Simulation summary

crystal	space group	system	theory	ionization energy [eV]
BaBiS2F	P4/nmm	(101) surface, 11.8 Å film	PBEsol	3.98